Calculated properties

| Crystal | Space group | System | Theory | Remark | Result |
|---|---|---|---|---|---|
| bare ruthenium (0001) substrate | - | band of the C-H stretch of CH bonded to two C and two Ru (one mode per cell) at the reacting site before the step C5H5* → C5H4* + H* (earlier: Cp is adsorbed alone), cell area 1.0 nm² | r²SCAN+rVV10 | such values missed their lab check in r2SCAN+rVV10 | harmonic vibrational frequency 3113 cm-1; anharmonicity-corrected wavenumber (Morse model) 2980 cm-1; harmonic freq. (deuterated, H → D) 2298 cm-1 |
| initially bare Al(110), then modified (added O: 1.1 per nm²) | - | recoil ejection of AlO from the surface, kick along the outward normal to the group AlO as a whole with ligands that it shared with its neighbours, which has 6 Al-Al and 2 O-Al bonds to the surface and whose Al lies 0.43 Å below the highest atom, 0.90 nm² cell at 0 K, one trajectory after a recoil of 6.105 eV, the departing fragment being the kicked atoms with any ligands that hung on them, less any that have broken away | r²SCAN molecular dynamics | - | vertical rise of the escaping fragment at 103.42 fs 3.51 Å; vertical rise of the escaping fragment at 127.47 fs 4.01 Å; vertical rise of the escaping fragment at 186.27 fs 4.51 Å |
| bare wurtzite ZnO(10-10) | - | surface Zn atom (bonded to 2 O, and to 2 Cl of the adsorbate; 1.3 Å above the adsorbate-free surface's top heavy atom) beside the adsorbed product of the step TiCl3* → TiCl2* + Cl* (earlier: TiCl4 dissociates at its bond to Cl), coverage 0.75 per nm² | HSE06 ΔSCF on r²SCAN+rVV10 geometries | its lab check passed, but had no case like this; the product may have lower forms | Zn 2p3/2 core-level shift with respect to the substrate line 1.78 eV |
| Mg ad-cluster of 5 atoms on Mo(110) | - | without surface reaction | RPBE | the same calculation in r2SCAN+rVV10 missed its lab check | relative energy of the upright or heaped isomer with respect to the flat-lying isomer 1.16 eV |
| amorphous Ga-Zn oxide (Ga:Zn = 2:1) | - | Ga atom (bonded to 4 O; 2.42 Å from the defect) at an O vacancy with two H 3.4 and 5.8 Å away (charge +2; as one H on metal and a hydroxyl; the missing O was bonded to 2 Ga and 1 Zn; the metals nearest to the vacant site are Ga at 1.7 Å, Ga at 2.0 Å, Zn at 2.2 Å, Ga at 3.3 Å and Zn at 3.4 Å) | DFT-r2SCAN | not checked against measurements; a learned potential made the glass; includes a lasting rearrangement of the glass; without the cell's charged background, about 0.2 eV higher per unit of positive charge; with the core hole its sign may differ | ΔEB(Ga 1s, initial state) with respect to the pristine-film Ga average 0.02 eV; change in the atom's initial-state Ga 1s binding energy on introducing the defect 0.06 eV |
| reaction step RuF5* + Al(N(CH3)2)3* → RuF4* + Al(N(CH3)2)3F* on RuAl(110) with both Al and Ru in the terminating layer | - | - | rev-vdW-DF2 | this method puts whole depositions too far uphill | reaction energy for separately adsorbed reactants and products -1.39 eV |
| Mo–N bond breaking by acid (H3O⁺) hydrolysis at an oxidized molybdenum nitride surface in water (cluster model: MoO2(OH)-NHMoO2OH) | - | extra explicit H2O: 3, etchant: 1 mol/L, reaction type: hydrolysis | ωB97M-V/SMD//B3LYP-D4 | this method missed its lab check; the metal has fewer neighbors than in many solids, so may react far more easily than its film; the metal may hold too few waters; ωB97M-V's barriers on metals are below measured ones; forms with a further bridge, which can be much lower, were left out | Gibbs free energy of activation ΔG‡ at 25 °C for the greatest climb from the reactants or any previously reached minimum 34.6 kJ mol⁻¹; common logarithm of the transition-state theory (TST) rate per bond per second in 1 molar etchant at 25 °C 6.7 |
| OH-terminated monoclinic ZrO2(001) (7.5 bridging OH nm⁻²) | - | band of the symmetric Mo-O stretch of O bonded to Mo and two Zr (mixed with the skeletal bend at Zr bonded to seven O; skeletal bend at Zr bonded to six O; one mode per cell) at the reacting site after the step O-H* + MoO2Cl2 → O-MoO2Cl* + HCl, cell area 1.1 nm² | DFT-PBEsol | such values missed their lab check in r2SCAN+rVV10; the product may have lower forms; less sure, as it couples to atoms that were held | harmonic vibrational frequency 628 cm-1 |
| near-interface Ge vacancy in SiO2/Si0.75Ge0.25(110) (Si0.75Ge0.25 pseudomorphic to Si) | - | interface 1, 2.9 Å into the Si0.75Ge0.25, site coordinated by 1 Ge and 3 Si, Fermi level at the valence-band maximum of Si0.75Ge0.25, relative to Ge | DFT-HSE06 | one site in one model; a nearby site is lower; a lower state of another sort isn't counted; not checked against measurements | defect formation energy E_f for q = +1 3.78 eV |
| Cu(P(CH3)3)Cp adsorbed on Al-terminated θ-CuAl2(001) precovered with 2.7 CH3CH(CH2)CH3 per nm² | - | surface cell area 1.83 nm² | rev-vdW-DF2 | the search may have missed a lower arrangement of the layer | shortest Cu-Al distance (adsorbate Cu, surface Al) 2.47 Å; shortest adsorbate-surface Cu-Cu bond length 2.53 Å; shortest C-Al distance (adsorbate C, surface Al) 2.01 Å; intra-adsorbate Cu–P bond length 2.30 Å; longest intra-adsorbate C-P bond length 1.84 Å; d_max(C-C) within the adsorbate 1.55 Å |
| the reaction TiCpCl3* → Ti(cyclo[CCHCHCHCH])Cl3* + H* on Al-terminated Al3Ti(110) precovered with 17.1 H per nm² | - | 1.4 nm² cell | harmonic transition-state theory on optB88-vdW//rev-vdW-DF2 | the same calculation in rev-vdW-DF2 missed its lab check on clean surfaces' barriers; the layer rearranges into a higher form than its reference, and a lower one may exist; the surface itself rearranges; the search may have missed a lower arrangement of the layer; may be too fast, as any rise to the separated fragments isn't counted | log10 of the forward rate coefficient in s⁻¹ at 200 °C 1.9; log10 of the forward rate coefficient in s⁻¹ at 300 °C 3.9; log10 of the forward rate coefficient in s⁻¹ at 400 °C 5.3 |
| CaO | Fm-3m | in tension along [110], other stresses relaxed | DFT-r2SCAN | - | Ca-O bond length (most elongated bond of this type) under a tensile strain of 0% 2.396 Å; Ca-O bond length (most elongated bond of this type) under a tensile strain of 1% 2.405 Å; Ca-O bond length (most elongated bond of this type) under a tensile strain of 2.5% 2.420 Å; Ca-O bond length (most elongated bond of this type) under a tensile strain of 5% 2.445 Å; Ca-O bond length (most elongated bond of this type) under a tensile strain of 7.5% 2.473 Å; Ca-O bond length (most elongated bond of this type) under a tensile strain of 10% 2.502 Å |
| one F atom replacing one O atom in amorphous In-Ga-Zn oxide (In:Ga:Zn atomic ratio 1:3:2) | - | site-averaged value | DD-PBE0 | a learned potential made the glass; not checked against measurements | Fermi level, counted upwards from the conduction band minimum, at which the ion takes two electrons and parts into a neutral O vacancy and a distant ion (charge +1) -0.24 eV |
| amorphous In-Ga mixed oxide with a molar In-to-Ga ratio of 1:5 | - | In atom (neighbours O at 2.04, 2.09, 2.11, 2.13 and 2.24 Å; nearest metal Ga at 2.90 Å; 3.34 Å from the defect) at an O vacancy with one H 3.9 Å away (charge 0; as H on metal; the missing O was bonded to 1 In and 2 Ga; the metals nearest to the vacant site are Ga at 1.8 Å, In at 1.8 Å, Ga at 2.3 Å, In at 3.3 Å and Ga at 3.5 Å) | DFT-r2SCAN | a learned potential made the glass; this form is never the stable one in HSE06 | local s spin magnetization inside the PAW sphere -0.002 electrons; np↑ − np↓ within the atomic PAW sphere -0.002 electrons; local d spin magnetization in the PAW sphere 0.000 electrons |
| amorphous In-Ga-Zn-O (In:Ga:Zn = 1:4:1) | - | O atom (bonded to 1 In and 2 Ga; 3.57 Å from the defect) at interstitial H (charge +1; as a hydroxyl; nearest metals Ga at 2.4 Å, In at 2.7 Å, Ga at 3.0 Å, Zn at 3.1 Å and Ga at 3.4 Å) | LAK on r²SCAN geometries | such values missed their lab check; a learned potential made the glass | ¹⁷O QCC (C_Q) 5.81 MHz |
| cubic InAl3As4 | P-43m | Si_As, atomically ordered alloy, growth limit most favourable to defect formation, silicon and arsenic chemical potentials of 0 and -0.78 eV, respectively, measured from the elements | r²SCAN with HSE06 band edges | the defect may not keep this charge in a larger cell; not checked against measurements | E_f(q = +2, EF = E_VBM) 2.64 eV; E_f(q = +1, EF = E_VBM) 1.99 eV |
| reaction AlH(CH3)2* → Al(CH3)2* + H* on Al/Ni-terminated NiAl(110) precovered with 3.0 (EtCp) per nm² | - | surface cell area 1.64 nm² | RPBE//rev-vdW-DF2 | the layer rearranges into a higher form than its reference, and a lower one may exist | barrier height from the adsorbed reactant to the transition state 0.16 eV; transition-state energy relative to the separately adsorbed products 0.22 eV |
| O vacancy with Mg in place of Hf beside it near the interface of amorphous HfO2 on amorphous SiO2 | - | z = 0.3 Å into amorphous HfO2, with z = 0 at interface 1 | HISS | one site in one model; a metastable level in HSE06; the glass itself may hold the carrier; the same calculation in HSE06 missed its lab check | ε(0/-1) − E_VBM, a-HfO2 5.95 eV |
| tetragonal TaP | I41md | freestanding 1.14 nm thick membrane with (001) surface orientation, made, thickness: 8 atomic layers, termination: asymmetric (Ta on top), top-side adsorbate: ordered Cl at 9 atoms/nm², temperature: 300 K, transport axis: in-plane <100> with the lower conductance | PBEsol on rescaled r²SCAN geometries | not checked against measurements; for the clean film: functionals differ widely on its moments | G_bal/G_bal,clean along the same crystal direction 0.583 |
| α-cristobalite SiO2(101) with 4.9 single silanols per nm² | - | reaction Mg-O-H* + ZrCl4 → Mg-O-ZrCl3* + HCl (next cycle's ligand exchange; following O-H* + MgCp2 → O-Mg(C5H5)* + CpH and then O-Mg(C5H5)* + H2O → O-Mg(OH)* + CpH; the grafted Mg is bonded to two O and one OH of the surface), 1.63 nm² cell | r²SCAN+rVV10 | includes a rearrangement of the surface; other bonds change too; the reference surface relaxed to a lower form; the starting fragment isn't quite the equation's; the surface rearranged as it relaxed | zero-point energy correction to the adsorption energy before reaction -0.05 eV |
| hexagonal GeO2 | - | Cl_O | DFT-HSE06 | the host's gap may be too narrow; this method missed its lab check | transition level (+1/−1) below Ec 0.84 eV |
| H-terminated Si(110) (one H per surface Si atom) | - | etch step (*Si)(*SiH)2Si(NH2) + HF(g) → (*Si)(*SiH)SiF(NH2) + *SiH2 (HF breaking the Si-Si chain bond), 1.25 nm² surface cell | r²SCAN+rVV10 | not checked against measurements | pre-reaction adsorption energy (negative = favorable) -0.53 eV; reaction energy from separated reactants to product -0.13 eV; ΔE_rxn (separated reactants → product, best site found) -0.22 eV |
| hexagonal WC | P-6m2 | WC-type, uniaxial tension along [2-1-13], other stress components relaxed | DFT-r2SCAN | not checked against measurements; approximate; only a few wavevectors were tested | σ_true at first loss of stability (elastic instability) 57.3 GPa; tensile engineering strain at first instability 13.2 % |
| gaseous Ru(C2H4)(CO)4 | - | name: tetracarbonyl(ethylene)ruthenium | binary-encounter-Bethe (BEB) theory on G0W0 levels//ωB97X-D3(BJ) | not checked against measurements | σ_ion (total, electron impact, 70 eV) 23.3 Å²; σ_ion (total, electron impact, 100 eV) 23.3 Å²; σ_ion (total, electron impact, 200 eV) 19.4 Å²; σ_ion (total, electron impact, 500 eV) 11.8 Å²; σ_ion (total, electron impact, 1000 eV) 7.28 Å² |
| α-Ga2O3 (R-3c) containing 2.6×10²¹ cm⁻³ substitutional Ta on Ga sites (6.25% site fraction) | - | neutral dopants on a regular lattice, r2SCAN cell of the dopant-free crystal, SOC off | DFT-r2SCAN | not checked against measurements; dopant states pin the Fermi level, so the carrier count is an estimate | average energy of the lowest majority-spin Ta d-like level in the conduction band referenced to the VBM 4.66 eV; bottom of the lowest-lying majority-spin tantalum d band in the conduction band above the valence-band edge 4.60 eV; E_top − E_VBM of the lowest majority-spin Ta d resonance in the conduction band 4.74 eV; occupation of the lowest conduction-band Ta d level in the majority spin channel 84 %; localisation on the Ta atom of the lowest majority-spin Ta d band in the conduction band 76 % |
| vacuum-separated Hf0.5Zr0.5O2 (001) slab containing 6 cation planes and constructed from the antipolar orthorhombic structure (space group Pbca) | - | Miller indices w.r.t. a = 10.0, b = 5.2, c = 5.1 Å, alternating Hf/Zr planes, clean, 1 V_O and 2 Y_Hf per 53 Å², dopants in the outermost cation plane | PBEsol on r²SCAN+rVV10 geometries | the same calculation in r2SCAN+rVV10 missed its lab check; includes a lasting rearrangement of the host; includes a rearrangement of a face with the dopants in the middle | ΔE_seg of Y from the middle of the slab (favorable if < 0) -0.600 eV per Y |
| cubic RuTi | Pm-3m | Rh_Ti | DFT-r2SCAN | not checked against measurements | dissolution energy of Rh with elemental bulk Rh and Ti as reference states 2.67 eV |
| near-interface interstitial H atom in the SiO2-on-GaN(1-100) stack | - | d = 2.9 Å from interface 2 into a-SiO2, bonding: 1 O (q = +1), 2 Ga (q = -1) | TASK | one site in one model; shallow levels aren't counted; its depth differs with its charge | stable charge state across the GaN band gap 1 e |
| NbSi2 | P6222 | dissolved Co, rich limits set by the pure elements or spontaneous vacancies, ignoring other compounds | RPBE on r²SCAN geometries | not checked against measurements | Nb-rich equilibrium activation enthalpy of interstitial diffusion, with its most stable site as the zero of energy 2.83 eV; Si-rich equilibrium activation enthalpy of interstitial diffusion, with its most stable site as the zero of energy 2.92 eV |
| AlN | - | Ca_Al-Zn_Al, charge 0, spin 1, about C1 symmetry, nucleus: Al with 4 N at 1.86 to 1.88 Å, 5.32 Å from the atom with the most spin | DD-PBE0 on HSE06 geometries | - | quadrupole coupling constant CQ(²⁷Al) -3.69 MHz; local spin population from Voronoi analysis -0.001 electrons |
| Al(C2H5)2* + NiCl2* → Al(C2H5)2Cl* + NiCl* step on the (10-11) surface of Ni2Al3 with Al termination | - | - | RPBE//rev-vdW-DF2 | the saddle is only one stage's, and another may be higher; DFT didn't follow the whole path | E_act vs. separately adsorbed reactants 0.46 eV |
| alpha-Al2O3 | R-3c | Hf on Al's site next to a vacancy of O, charge +1, atom: O with 3 Al at 1.86 to 1.99 Å and 1 Hf at 1.99 Å, 2.0 Å from the defect | PBEsol ΔSCF on r²SCAN geometries | such values missed their lab check | O 1s binding energy shift with respect to the pristine bulk 0.61 eV |